Within r2SCAN+U, ScMo(BO₃)₂ [R3̄] is found to have a volume of 10 Å³/atom.
Li₂Ca₃Sc₄O₈ [P3̄m1] was studied in r²SCAN, where its volume equals 11 Å³/atom.
MgCdInAsSe₂ [P3m1] was studied in r²SCAN, where its volume equals 28 Å³/atom.
Within r2SCAN+U, Nb4VO5 [R-3m] is found to have a volume of 12 Å³/atom.